Computed values

At the transition-state theory on rev-vdW-DF2//r2SCAN+rVV10 level, the reaction [C2H3O2]* + WF6 → F* + [C2H3O2]WF5* at a full inhibitor layer of acetic acid (bound by AcOH → C2H3O2* + ½ H2; 7.4 per nm²), less one molecule per cell, on pristine W(110) (surface cell area 1.48 nm², p = 10 Pa) (remark: not checked against measurements; a higher saddle may lie on the way; an unconfirmed saddle; with estimated vibrations) shows a log10 of the reverse rate constant in s⁻¹ (400 °C) of -1.5.